Simulation summary

When GeSi4C5 in Imm2 is calculated with r²SCAN, the G_VRH is 194.6 GPa, the isotropic Young's modulus in the Voigt–Reuss–Hill (VRH) scheme is 450.6 GPa, the polycrystalline Poisson's ratio ν (Hill average) is 0.158, the empirically estimated Vickers hardness is 29.39 GPa and the polycrystalline longitudinal sound velocity is 11.19 km/s. We ran Stillinger-Weber (force field) on CdHg3ZnSe5 in Imm2 and found that its G_VRH is 22.18 GPa, its isotropic Young's modulus in the Voigt–Reuss–Hill (VRH) scheme is 58.58 GPa, its polycrystalline Poisson's ratio ν (Hill average) is 0.321, its polycrystalline longitudinal sound velocity is 3.404 km/s, its transverse elastic wave velocity in the polycrystal is 1.749 km/s and its Debye temperature from elastic constants is 194.6 K. When Mo2VNb in P4/mmm is calculated with MACE-MPA-0 (machine-learned potential), the G_VRH is 63.49 GPa, the isotropic Young's modulus in the Voigt–Reuss–Hill (VRH) scheme is 175.1 GPa, the C11 is 330.2 GPa, the C12 is 260.7 GPa, the C13 is 145.1 GPa and the C33 is 415.6 GPa. When Sr3SSe2 in P-3m1 is calculated with MACE-MPA-0+D3(BJ) (machine-learned potential), the G_VRH is 31.60 GPa, the isotropic Young's modulus in the Voigt–Reuss–Hill (VRH) scheme is 77.78 GPa, the C11 is 87.99 GPa, the C12 is 24.58 GPa, the C13 is 32.36 GPa and the C33 is 78.95 GPa. When GaNi2Mg in P4/mmm is calculated with SevenNet-l3i5 (machine-learned potential), the G_VRH is 38.62 GPa, the isotropic Young's modulus in the Voigt–Reuss–Hill (VRH) scheme is 103.8 GPa, the C11 is 144.6 GPa, the C12 is 108.6 GPa, the C13 is 95.80 GPa and the C33 is 118.3 GPa. We ran PET-OMat-S (machine-learned potential) on SnInZn3Se2 in R-3m and found that its G_VRH is 12.70 GPa, its isotropic Young's modulus in the Voigt–Reuss–Hill (VRH) scheme is 35.11 GPa, its C11 is 58.55 GPa, its C12 is 40.10 GPa, its C13 is 39.57 GPa and its C33 is 107.1 GPa. We ran PET-OMat-S+D3(BJ) (machine-learned potential) on Bi2S2Te in C2/m and found that its G_VRH is 18.91 GPa, its isotropic Young's modulus in the Voigt–Reuss–Hill (VRH) scheme is 48.74 GPa and its polycrystalline Poisson's ratio ν (Hill average) is 0.289. When PtSnTi2S8 in P3m1 is calculated with rVV10, the G_VRH is 25.15 GPa, the isotropic Young's modulus in the Voigt–Reuss–Hill (VRH) scheme is 63.14 GPa, the C11 is 140.4 GPa, the C12 is 37.15 GPa, the C13 is 17.63 GPa and the C33 is 39.54 GPa. We ran PET-OMat-S (machine-learned potential) on PdMgSrSi2 in I-4m2 and found that its G_VRH is 45.34 GPa, its isotropic Young's modulus in the Voigt–Reuss–Hill (VRH) scheme is 112.2 GPa, its C11 is 113.5 GPa, its C12 is 40.31 GPa, its C13 is 49.57 GPa and its C33 is 139.0 GPa. When SnPb7S8 in P4/mmm is calculated with PET-OMat-S (machine-learned potential), the G_VRH is 26.29 GPa, the isotropic Young's modulus in the Voigt–Reuss–Hill (VRH) scheme is 67.24 GPa, the C11 is 123.2 GPa, the C12 is 14.52 GPa, the C13 is 14.41 GPa and the C33 is 123.6 GPa. We ran PET-MAD-S 1.6 (machine-learned potential) on Mg4KP3 in R-3m and found that its G_VRH is 27.98 GPa, its isotropic Young's modulus in the Voigt–Reuss–Hill (VRH) scheme is 67.58 GPa, its C11 is 97.45 GPa, its C12 is 33.84 GPa, its C13 is 17.12 GPa and its C33 is 45.92 GPa. When Ba2CN2Br2 in C2/m is calculated with PET-MAD-S 1.6+D3(BJ) (machine-learned potential), the G_VRH is 11.72 GPa, the isotropic Young's modulus in the Voigt–Reuss–Hill (VRH) scheme is 31.73 GPa, the polycrystalline Poisson's ratio ν (Hill average) is 0.353, the polycrystalline longitudinal sound velocity is 3.478 km/s, the transverse elastic wave velocity in the polycrystal is 1.656 km/s and the Debye temperature from elastic constants is 186.4 K. We ran PET-MAD-S 1.6 (machine-learned potential) on Ca2BaPAs in P4mm and found that its G_VRH is 16.94 GPa, its isotropic Young's modulus in the Voigt–Reuss–Hill (VRH) scheme is 42.56 GPa, its C11 is 57.24 GPa, its C12 is 9.31 GPa, its C13 is 21.05 GPa and its C33 is 44.23 GPa. We ran PBEsol on In4B2As3Sb3 in P3m1 and found that its G_VRH is 15.29 GPa, its isotropic Young's modulus in the Voigt–Reuss–Hill (VRH) scheme is 41.87 GPa, its C11 is 61.01 GPa, its C12 is 45.20 GPa, its C13 is 40.22 GPa and its C33 is 125.1 GPa. We ran MACE-MPA-0 (machine-learned potential) on Co6Ti4ScLu in I4/mmm and found that its G_VRH is 52.32 GPa, its isotropic Young's modulus in the Voigt–Reuss–Hill (VRH) scheme is 139.1 GPa, its largest normal-mode wavenumber at the simulation cell's Brillouin-zone center is 279.2 cm^-1, its ScTi2Co3–LuTi2Co3 mixing energy (P4/mmm endmembers as reference) is -2.157 meV per atom, its polycrystalline Poisson's ratio ν (Hill average) is 0.329 and its polycrystalline longitudinal sound velocity is 5.253 km/s. We ran PET-OMAD-S (machine-learned potential) on Mo2TaTi in Fm-3m and found that its G_VRH is 34.39 GPa, its isotropic Young's modulus in the Voigt–Reuss–Hill (VRH) scheme is 97.19 GPa, its C11 is 259.8 GPa, its C12 is 149.6 GPa, its C44 is 24.84 GPa and its polycrystalline Poisson's ratio ν (Hill average) is 0.413.